According to r²SCAN on HSE06 geometries, Va_{O}-Hf_{Si} in low quartz (SiO2) (charge -1, spin 1/2, about C1 symmetry, nucleus: O with 1 Si at 1.58 Å and 1 Hf at 1.97 Å, 1.97 Å from the atom with the most spin) (remark: a lower, rearranged state exists; in a test radical the isotropic part was over 25% off the all-electron value) has an isotropic part of the ¹⁷O hyperfine tensor of -4.17 MHz and an anisotropic ¹⁷O hyperfine coupling constant b (A∥ = a + 2b) of -4.19 MHz.
At the PBEsol on HSE06 geometries level, Al on Si's site next to a vacancy of N in Si2N2O [Cmc21] (charge +1, spin 1/2, about C1 symmetry, nucleus: O with 2 Si at 1.59 to 1.67 Å, 3.65 Å from the atom with the most spin) (remark: this charge is never the stable one; not fully relaxed) shows an isotropic part of the ¹⁷O hyperfine tensor of -40.3 MHz, an anisotropic ¹⁷O hyperfine coupling constant b (A∥ = a + 2b) of -4.68 MHz, an oxygen-17 quadrupole coupling constant (QCC) of -5.31 MHz and a Voronoi atomic spin population ρ of 0.037 electrons.
According to DD-PBE0 on HSE06 geometries, Va_{O}-Al_{Sn} in cassiterite (SnO2) (charge +2, spin 1/2, about Cs symmetry, nucleus: O with 1 Al at 1.91 Å and 2 Sn at 2.12 to 2.13 Å, 2.63 Å from the atom with the most spin, mean of 2 alike) has an isotropic part of the ¹⁷O hyperfine tensor of -9.31 MHz, an anisotropic ¹⁷O hyperfine coupling constant b (A∥ = a + 2b) of -9.39 MHz, an oxygen-17 quadrupole coupling constant (QCC) of 5.68 MHz and a Voronoi atomic spin population ρ of 0.052 electrons.
At the HSE06 level, Fe on Hf's site in monoclinic HfO2 [P21/c] (charge -2, spin 2, about C1 symmetry, nucleus: O with 3 Hf at 2.11 to 2.19 Å and 1 Fe at 2.23 Å, 2.23 Å from the atom with the most spin, mean of 2 alike) shows an isotropic part of the ¹⁷O hyperfine tensor of -7.17 MHz, an anisotropic ¹⁷O hyperfine coupling constant b (A∥ = a + 2b) of -1.35 MHz, an oxygen-17 quadrupole coupling constant (QCC) of -0.63 MHz, a quadrupolar asymmetry parameter ηQ of 0.51, a Voronoi atomic spin population ρ of 0.027 electrons and a PAW-sphere s spin population of the atom of 0.003 electrons.
According to r²SCAN on HSE06 geometries, the point defect H_{i} in hafnon (HfSiO4) (charge 0, spin 1/2, about C2 symmetry, nucleus: O with 1 Si at 1.64 Å and 2 Hf at 2.12 to 2.29 Å, 1.92 Å from the atom with the most spin, mean of 2 alike) (remark: this charge is never the stable one; in a test radical the isotropic part was over 25% off the all-electron value) has an isotropic part of the ¹⁷O hyperfine tensor of -57.7 MHz and an anisotropic ¹⁷O hyperfine coupling constant b (A∥ = a + 2b) of -20.5 MHz.
According to r²SCAN on HSE06 geometries, the point defect Al_{i} in corundum (Al2O3) (charge +2, spin 1/2, about C3 symmetry, nucleus: O with 4 Al at 1.83 to 2.01 Å, 2.29 Å from the atom with the most spin, mean of 3 alike) (remark: this charge is never the stable one; in a test radical the isotropic part was over 25% off the all-electron value) has an isotropic part of the ¹⁷O hyperfine tensor of -184 MHz and an anisotropic ¹⁷O hyperfine coupling constant b (A∥ = a + 2b) of -16.8 MHz.
According to r²SCAN on HSE06 geometries, the point defect Fe_{Zr} in monoclinic ZrO2 (charge -1, spin 5/2, about C1 symmetry, nucleus: O with 1 Fe at 1.97 Å and 2 Zr at 2.07 to 2.14 Å, 1.97 Å from the atom with the most spin) (remark: in a test radical the isotropic part was over 25% off the all-electron value) has an isotropic part of the ¹⁷O hyperfine tensor of -15.3 MHz and an anisotropic ¹⁷O hyperfine coupling constant b (A∥ = a + 2b) of -2.42 MHz.
At the DD-PBE0 on HSE06 geometries level, the point defect Mg_{Hf} in ordered Hf0.5Zr0.5O2 [#7] (polar orthorhombic phase, Hf and Zr in alternate (001) planes, charge -1, spin 1/2, about C1 symmetry, nucleus: O with 1 Hf at 2.06 Å and 2 Zr at 2.06 to 2.16 Å, 2.83 Å from the atom with the most spin) shows an isotropic part of the ¹⁷O hyperfine tensor of -3.54 MHz, an anisotropic ¹⁷O hyperfine coupling constant b (A∥ = a + 2b) of -3.26 MHz, an oxygen-17 quadrupole coupling constant (QCC) of -1.12 MHz and a Voronoi atomic spin population ρ of 0.017 electrons.
According to DD-PBE0 on HSE06 geometries, the point defect Va_{Zn} in ZnO (charge 0, spin 1, about Cs symmetry, nucleus: O with 3 Zn at 2.00 to 2.01 Å, with the most spin, mean of 2 alike) has an isotropic part of the ¹⁷O hyperfine tensor of -25.9 MHz, an anisotropic ¹⁷O hyperfine coupling constant b (A∥ = a + 2b) of -61.1 MHz, an oxygen-17 quadrupole coupling constant (QCC) of -12.7 MHz and a Voronoi atomic spin population ρ of 0.831 electrons.
At the r²SCAN on HSE06 geometries level, the point defect Au_{Ga} in InGaZnO4 [#10] (Ga and Zn ordered in rows, charge +1, spin 1/2, about Cs symmetry, nucleus: O with 1 Au at 1.98 Å and 3 In at 2.22 to 2.39 Å, 3.1 Å from the atom with the most spin) (remark: in a test radical the isotropic part was over 25% off the all-electron value) shows an isotropic part of the ¹⁷O hyperfine tensor of -3.01 MHz and an anisotropic ¹⁷O hyperfine coupling constant b (A∥ = a + 2b) of -4.11 MHz.
According to r²SCAN on HSE06 geometries, the point defect Va_{Ga} in β-Ga2O3 (charge -2, spin 1/2, on the Ga site with 4 O at a mean 1.84 Å, about Cs symmetry, nucleus: O with 4 Ga at 1.87 to 2.10 Å, 2.72 Å from the atom with the most spin, mean of 2 alike) (remark: the state is in doubt; in a test radical the isotropic part was over 25% off the all-electron value) has an isotropic part of the ¹⁷O hyperfine tensor of -5.24 MHz and an anisotropic ¹⁷O hyperfine coupling constant b (A∥ = a + 2b) of -6.20 MHz.
According to r²SCAN on HSE06 geometries, O_{i}-Si_{In} in bixbyite In2O3 (charge 0, spin 1/2, on the In site with 6 O at a mean 2.19 Å, about C1 symmetry, nucleus: O with 1 Si at 1.68 Å and 3 In at 2.15 to 2.36 Å, 4.56 Å from the atom with the most spin) (remark: this charge is never the stable one; in a test radical the isotropic part was over 25% off the all-electron value) has an isotropic part of the ¹⁷O hyperfine tensor of -11.7 MHz and an anisotropic ¹⁷O hyperfine coupling constant b (A∥ = a + 2b) of -4.83 MHz.
At the r²SCAN on HSE06 geometries level, Al on Ti's site in anatase TiO2 [I41/amd] (charge +1, spin 1, about Cs symmetry, nucleus: O with 3 Ti at 1.91 to 2.02 Å, 2.71 Å from the atom with the most spin, mean of 2 alike) (remark: a lower, rearranged state exists; in a test radical the isotropic part was over 25% off the all-electron value) shows an isotropic part of the ¹⁷O hyperfine tensor of -7.26 MHz and an anisotropic ¹⁷O hyperfine coupling constant b (A∥ = a + 2b) of -5.06 MHz.